First-principles data

Within transition-state theory on ωB97M-V//r2SCAN+rVV10, 1,2-ethanedithiol adsorbed on methylated amorphous SiO$_{2}$ with 2.8 Si-CH$_{3}$/nm² and 1.4 OH/nm² (model of SiOCH) (in-plane cell area 1.45 nm²) (remark: not checked against measurements; one patch of a glass that a learned potential made; the slab may have a lower form) is found to have an activation energy for molecular desorption from the Arrhenius equation at 250 °C of 0.70 eV, a base-10 logarithm of the rate constant for desorption of the intact molecule in s⁻¹ at 150 °C of 8.0, a base-10 logarithm of the rate constant for desorption of the intact molecule in s⁻¹ at 250 °C of 9.6, a base-10 logarithm of the rate constant for desorption of the intact molecule in s⁻¹ at 350 °C of 10.7 and a base-10 logarithm of the rate constant for desorption of the intact molecule in s⁻¹ at 450 °C of 11.4.